First-principles data

formula, symmetry, theory, E_f [eV atom⁻¹]
tetragonal Rb2K5O2Br3, "I4/mmm, #139", r2SCAN+rVV10, -1.60
cubic Ca6Zn2N, "Fm-3m, #225", r2SCAN, -0.38
monoclinic BaCaCrF7, "P21/c, #14", r2SCAN+U, -3.78
triclinic LiLa2VO6, "P-1, #2", r2SCAN, -3.25
orthorhombic CsTl2Bi, "Pmmn, #59", r2SCAN+rVV10, -0.28
C12H11BrN2O, P-1, r2SCAN+rVV10, -0.03
AgMgF6, P-1, r2SCAN, -2.00
rhombohedral CaCu5, "R32, #155", r2SCAN, 0.15
delafossite AgCoO2, R-3m, r2SCAN+U, -0.94
tetragonal Y3ScRu4, "P4/mmm, #123", r2SCAN, -0.34
Pd3Pt3Zn, P63/m, r2SCAN, -0.17
He2CaZrF6, Fm-3m, r2SCAN, -3.29
monoclinic Na2LiSc3Se6, "C2/m, #12", r2SCAN, -1.83
tetragonal LaMnAs2, "P4/nmm, #129", r2SCAN, -1.05
orthorhombic Sc5Ni4Si6, "Immm, #71", r2SCAN, -0.88
monoclinic Cs2RbTl3Cl6, "C2/m, #12", r2SCAN+rVV10, -1.73